[r2SCAN meta-GGA] GaAl₂PAs₂ (space group Imm2, #44): highest Gamma-point phonon wavenumber of the calculated cell = 428.9 cm-1
[HSE06 hybrid DFT] MoRuAu (space group Fmm2): electronic density of states near the Fermi level (within about 0.4 eV) = 0.612 states/eV per atom